1. slab model of the tetragonal Hf0.5Zr0.5O2 (101) surface (P42/nmc, free-standing, 8 cation layers), 4 O replaced (2 F for each) per 45 Å² surface cell per side, layer-by-layer Hf/Zr ordering, indices of the 3.6 × 3.6 × 5.2 Å bulk cell: one-shot HSE06 on r²SCAN+rVV10 orbitals and geometries (remark: not checked against measurements; the film left that phase as it relaxed, and what it became depends on the search; the k-mesh can miss a band edge) depth of the valence band maximum below the higher of the two surface vacuum levels 9.39 eV, IP (surface with the lower vacuum level) 9.04 eV, electron affinity (EA) at the higher-vacuum-level face 4.28 eV, E_vac − E_CBM on the side where the vacuum level is lower 3.93 eV, calculated E_g (counting any surface states) 5.11 eV
2. polar o-phase (Pca21) ZrO2 (111) film with 3 layers of metal ions and vacuum on both sides, polar c axis, bare surfaces: r²SCAN+rVV10 (remark: the same calculation in HSE06 missed its lab check; the k-mesh can miss a band edge) IP (bulk VBM, P⁺ surface) 6.92 eV, ionisation energy from the bulk band edge (polarisation's negative face) 7.70 eV
3. polar o-phase (Pca21) HfO2 (010) film with 6 layers of metal ions and vacuum on both sides, c as the polar axis, uptake of 4 H2O per surface in a 26 Å² cell: one-shot HSE06 on r²SCAN+rVV10 orbitals and geometries (remark: this method missed its lab check; some molecules are loosely bound and turn easily; sensitive to the arrangement of H; the k-mesh can miss a band edge) ionisation energy I from bulk E_v (mean of top and bottom faces) 8.60 eV
4. substrate-free ultrathin film of anatase-type TiO2 (parent space group I41/amd, (112) orientation, 8 cation layers), pristine surface: one-shot HSE06 on r²SCAN+rVV10 orbitals and geometries (remark: this method missed its lab check; the k-mesh can miss a band edge) ionisation energy I from bulk E_v (mean of top and bottom faces) 8.87 eV
5. a free-standing (11-20) film of 6 cation layers cut from α (corundum, R-3c) Al2O3, indexed on a 4.8 × 4.8 × 13.0 Å cell, with 2 × (O replaced by 2 F) on each face per 36 Å² cell: r²SCAN+rVV10 (remark: not checked against measurements; the k-mesh can miss a band edge) ionisation energy I (mean of top and bottom faces) 9.30 eV, E_vac − E_CBM averaged over both faces 3.20 eV, calculated E_g (counting any surface states) 6.10 eV
6. substrate-free film of 5 cation layers cut parallel to (100) from crystalline GeO2 of the α-PbO2 structure type (Pbcn), indexing cell: 4.3 × 5.3 × 4.8 Å, adsorbates: none: r²SCAN+rVV10 (remark: not checked against measurements; the k-mesh can miss a band edge) ionisation energy I (mean of top and bottom faces) 8.77 eV, E_vac − E_CBM averaged over both faces 6.35 eV, calculated E_g (counting any surface states) 2.43 eV